First-principles data

With r2SCAN+rVV10, we obtain for an MFM capacitor at V = 0 (film: Pca21 HfO2 (001), both electrodes: TiN (111) with Ti termination) (8 cation planes thick, rock-salt TiN strained to fit the film, abrupt single-domain model, polarization counted from cubic fluorite, with 1 O added for each outermost cation at its top interface, polarized toward the top interface) (remark: the same calculation in HSE06 missed its lab check) an n-type SBH (polarization away from the interface) of 1.11 eV, an electron SBH at the interface on the head side of the polarization vector of 0.82 eV, a p-type Schottky barrier with polarisation pointing away from the interface of 3.85 eV and a hole Schottky barrier height with polarization pointing toward the interface of 4.14 eV.